DFT results

| Crystal | Case | Theory | Remark | Result |
|---|---|---|---|---|
| bismuth interstitial in amorphous W64B20N16 | inserted into the largest voids, then relaxed, average over sites | PBEsol on r²SCAN geometries | the same calculation in r2SCAN missed its lab check; a learned potential made the glass; single hops understate the barrier to diffusion | energy barrier of the most facile single hop 4.03 eV; saddle-point energy of the lowest-barrier hop relative to bulk Bi 6.80 eV |
| lanthanum interstitial in amorphous Ta75Si25 | inserted into the largest voids, then relaxed, average over sites | RPBE on r²SCAN geometries | the same calculation in r2SCAN missed its lab check; a learned potential made the glass; other atoms move most in some hops; single hops understate the barrier to diffusion | energy barrier of the most facile single hop 2.16 eV; saddle-point energy of the lowest-barrier hop relative to bulk La 5.15 eV |
| phosphorus interstitial in amorphous ZrB2 | inserted into the largest voids, then relaxed, average over sites | PBEsol on r²SCAN geometries | the same calculation in r2SCAN missed its lab check; a learned potential made the glass; other atoms move most in some hops; single hops understate the barrier to diffusion | energy barrier of the most facile single hop 1.35 eV; saddle-point energy of the lowest-barrier hop relative to bulk P 1.05 eV |
| an extra Bi atom in amorphous Ru72B28 | relaxed from the largest voids, mean over sites | PBEsol on r²SCAN geometries | the same calculation in r2SCAN missed its lab check; a learned potential made the glass; some hops end in hardly any well; single hops understate the barrier to diffusion | energy barrier of the most facile single hop 2.47 eV |
| an extra K atom in amorphous Ta4N | relaxed from the largest voids, mean over sites | RPBE on r²SCAN geometries | the same calculation in r2SCAN missed its lab check; a learned potential made the glass; some hops end in hardly any well; single hops understate the barrier to diffusion | energy barrier of the most facile single hop 1.82 eV; saddle-point energy of the lowest-barrier hop relative to bulk K 6.90 eV |
| indium interstitial in amorphous Mo2C | inserted into the largest voids, then relaxed, average over sites | PBEsol on r²SCAN geometries | the same calculation in r2SCAN missed its lab check; a learned potential made the glass; single hops understate the barrier to diffusion | energy barrier of the most facile single hop 2.31 eV; saddle-point energy of the lowest-barrier hop relative to bulk In 4.34 eV |
| palladium interstitial in amorphous Hf41Si11N48 | inserted into the largest voids, then relaxed, average over sites | RPBE on r²SCAN geometries | the same calculation in r2SCAN missed its lab check; a learned potential made the glass; single hops understate the barrier to diffusion | energy barrier of the most facile single hop 1.34 eV; saddle-point energy of the lowest-barrier hop relative to bulk Pd 0.98 eV |
| an extra Y atom in amorphous Ru50Ti50 | relaxed from the largest voids, mean over sites | PBEsol on r²SCAN geometries | the same calculation in r2SCAN missed its lab check; a learned potential made the glass; the glass settled further at some sites; single hops understate the barrier to diffusion | energy barrier of the most facile single hop 1.67 eV |
| silver interstitial in amorphous ZrB2 | inserted into the largest voids, then relaxed, average over sites | RPBE on r²SCAN geometries | the same calculation in r2SCAN missed its lab check; a learned potential made the glass; single hops understate the barrier to diffusion | energy barrier of the most facile single hop 2.66 eV; saddle-point energy of the lowest-barrier hop relative to bulk Ag 3.93 eV |
| yttrium interstitial in amorphous Ru46W28N26 | inserted into the largest voids, then relaxed, average over sites | r2SCAN | this method missed its lab check; a learned potential made the glass; the glass settled further at some sites; single hops understate the barrier to diffusion | energy barrier of the most facile single hop 1.62 eV |
| phosphorus interstitial in amorphous NbN | inserted into the largest voids, then relaxed, average over sites | RPBE on r²SCAN geometries | the same calculation in r2SCAN missed its lab check; a learned potential made the glass; the glass settled further at some sites; single hops understate the barrier to diffusion | energy barrier of the most facile single hop 1.19 eV; saddle-point energy of the lowest-barrier hop relative to bulk P 2.07 eV |
| hafnium interstitial in amorphous Ta50Si20N30 | inserted into the largest voids, then relaxed, average over sites | r2SCAN | this method missed its lab check; a learned potential made the glass; other atoms move most in some hops; a lower path may be missing; single hops understate the barrier to diffusion | energy barrier of the most facile single hop 2.57 eV |